First-principles data

(110) surface of molybdenum with a 2×1 superstructure of oxygen in threefold hollows at half-monolayer coverage, F atom (bonded to 3 Mo of the surface) of adsorbed atomic F, areal coverage of 0.89 per square nanometer; r²SCAN on r²SCAN+rVV10 geometries; Bader effective charge of fluorine in the ground state: -0.71 e; F Bader charge (core-hole state, incl. hole charge): -0.06 e; number of electrons gained by the adsorbate on core-hole formation from Bader analysis, which overestimates the charge transfer: 0.35
Li_i in CDO (SiCOH), CH3/Si = 2/3, net charge +1, mean of per-cell minimum-energy sites; r2SCAN meta-GGA (remark: this method missed its lab check; the glass is a bond-switching model); NN distance around Li: 1.96 Å
vacancy-compensated N-doped ZrO2 (monoclinic, P21/c) with 3.12% N on anion sites and 1.56% vacancies on O sites, Zr32O61N2 supercell in its lowest-energy orientation, clamped to the +2% biaxially strained (001) plane of the polar phase; r2SCAN meta-GGA (remark: not checked against measurements); calculated band-gap energy (counting any defect levels): 3.82 eV
Ga2O3 in the amorphous state, O atom (bonded to 3 Ga; 2.50 Å from the defect) at interstitial H (charge +1; as a hydroxyl; nearest metals Ga at 2.4 Å, Ga at 2.5 Å, Ga at 2.8 Å, Ga at 3.3 Å and Ga at 3.3 Å); LAK on r²SCAN geometries (remark: such values missed their lab check; a learned potential made the glass; includes a lasting rearrangement of the glass); nuclear quadrupole coupling constant C_Q of ¹⁷O: 5.45 MHz
Rh_6 on low-temperature (α) cristobalite SiO2(101), 4.9 F·nm⁻², lowest-energy isomer identified, without surface reaction; HSE06+D3(BJ)//r²SCAN+rVV10 (remark: the same calculation in r2SCAN+rVV10 missed its lab check; an atom lies within the surface); energy gain per atom on clustering of isolated adatoms (positive if clustering is favourable): 1.97 eV
dimerized Si(100)-(2×1) surface saturated with one Cl atom per dimer atom, reaction Cl* + GeH4 → H* + GeH3Cl, surface cell area 1.18 nm²; optB88-vdW//r²SCAN+rVV10 (remark: r2SCAN+rVV10 missed its lab check on barriers); reaction barrier from the adsorbed state: 1.54 eV; TS energy relative to separated reactants: 1.35 eV
amorphous In-Zn-O with In:Zn = 1:1, O atom (bonded to 4 Zn; 3.66 Å from the defect) at interstitial H (charge -1; as a hydroxyl; nearest metals Zn at 2.4 Å, Zn at 2.6 Å, Zn at 2.7 Å, Zn at 2.7 Å and Zn at 2.9 Å); HSE06 on r²SCAN geometries (remark: such values missed their lab check; a learned potential made the glass; it may ionize in a larger cell; metals trap two of the electrons, and in HSE06 such forms are almost never as stable as charge +1; includes a lasting rearrangement of the glass); nuclear quadrupole coupling constant C_Q of ¹⁷O: -1.73 MHz
Ti(NH2)F3*-to-Ti(HF)(NH)F2* step over the N/Ti-terminated TiN(100) facet; rev-vdW-DF2; TS N···H distance (bond cleavage): 2.70 Å; r(F···H) of the newly forming bond in the transition structure: 0.94 Å; modulus of the imaginary harmonic frequency of the transition structure on a rigid slab: 223 cm-1; net Bader charge of the adsorbate at the transition state: -0.52 e; E_ZPE(TS) − E_ZPE(IS): -0.12 eV